DFT results

| compound | symmetry | theory | remark | result |
|---|---|---|---|---|
| GaBa$_2$Si | No. 38 | r2SCAN | - | reflectance (450 nm) 44 %; reflectance (550 nm) 41 %; reflectance (633 nm) 39 %; reflectance (650 nm) 40 % |
| Au$_2$Pd$_6$Mn | No. 2 | r2SCAN | - | states at Fermi level with spin-orbit coupling 0.63 per eV per atom |
| AgZrO$_5$P | No. 15 | r2SCAN shifted to the HSE06 gap | - | refractive index at long wavelengths 1.85; electronic permittivity 3.41; refractive index at 589 nm 1.88; birefringence at long wavelengths 0.128; birefringence at 589 nm 0.141; Abbe number 40 |
| MgCuCs2Cl5 | Cmc2_1 | r2SCAN+rVV10 | - | formation energy -1.9 eV/atom |
| RuLa$_2$C$_4$ | No. 72 | r2SCAN | - | permittivity at 633 nm (ε1) 8.7; permittivity at 633 nm (ε2) 13 |
| Ga$_2$CuIr$_2$ | No. 127 | r2SCAN | elastically unstable | elastic constant (C11) 187 GPa; elastic constant (C12) 263 GPa; elastic constant (C13) 146 GPa; elastic constant (C33) 321 GPa; elastic constant (C44) 93.7 GPa; elastic constant (C66) 36.4 GPa |
| IrRu$_2$ | No. 62 | r2SCAN | - | mean Bader charge (Ru) 0.16 e; mean Bader charge (Ir) -0.33 e |
| K$_2$FeCl$_5$·H$_2$O | No. 62 | r2SCAN+U shifted to the HSE06 gap | - | onset of direct absorption at 1 per μm 3.36 eV; calculated onset above band gap 0.16 eV; onset of direct absorption at 10 per μm 3.66 eV; direct absorption at 589 nm 0.00 per μm; efficiency of an ideal solar cell 0.5 μm thick by direct absorption 1.9 % |